Calculated properties

| Crystal | System | Functional | Remark | Length of the new Si-Cl bond in the product [Å] |
|---|---|---|---|---|
| Si0.5Ge0.5(100)-(2×1) slab with one H adsorbed on each atom of the surface dimers | reaction Si-H* + SiH3Cl → Si-Cl* + SiH4, 1.22 nm² supercell | r2SCAN+rVV10 | one random arrangement of the alloy | 2.08 |